DFT results

formula; case; method; remark; Al 2p3/2 binding energy shift relative to the substrate peak [eV]
amorphous Al2O3 with 7.2 OH per nm²; "surface Al atom (bonded to 5 O, and to F of the adsorbate; 1.9 Å below the adsorbate-free surface's top heavy atom) beside intact adsorbed HfF4, coverage 0.90 per nm²"; HSE06 ΔSCF on r2SCAN+rVV10 geometries; "its lab check passed, but had no case like this; one small patch, and a learned potential made the glass; the surface is metastable, as it has a lower form; a bond of the surface opens"; 0.68